{"compound": "gamma-GaSe", "space_group": "R3m", "system": "Ru on the Ga site (site 2 of 2), substitution level 1/14", "method": "MS-PBEl", "remark": "doubtful: it includes the strain energy of another functional's geometry", "substitution energy [eV]": 2.94}
{"compound": "tetragonal Al2ScCd", "space_group": "I4/mmm", "method": "GGA-PBEsol", "density of states within about 0.4 eV of the Fermi level [states/eV per atom]": 0.526}
{"compound": "orthorhombic Y2ScAu(010) slab", "space_group": "Imm2", "system": "film 7.6 angstroms in thickness", "method": "LDA", "work function [eV]": 3.56}
{"compound": "tetragonal HfFeAl5", "space_group": "P4/mmm", "system": "Mo on the Fe site, substitution level 1/4", "method": "rev-vdW-DF2", "density of states within about 0.4 eV of the Fermi level [states/eV per atom]": 0.452}
{"compound": "tetragonal LaYO2Te(100) slab", "space_group": "I4mm", "system": "film 4.0 angstroms in thickness", "method": "TASK", "theoretical band gap [eV]": 3.34}
{"compound": "tetragonal LaYAl2", "space_group": "P4/mmm", "system": "In on the Al site, substitution level 1/16", "method": "HSE", "substitution energy [eV]": -0.20}
{"compound": "monoclinic Zn6S5Se", "space_group": "C2", "method": "HSE", "theoretical smallest direct gap [eV]": 3.067}
{"compound": "Cs2AgAuBr2Cl4", "space_group": "Fmmm", "method": "MACE-MPA-0 (machine-learned potential)", "volume [Å³ per atom]": 33.7}